First-principles data

Ag2HgCl2Br2 [C2], +1.12% shear strain between [001] and [010]; DD-PBE0; calculated band gap: 3.30 eV
TiMoPtAl [Pmmm, no. 47]; HSE; calculated band gap: 0.00 eV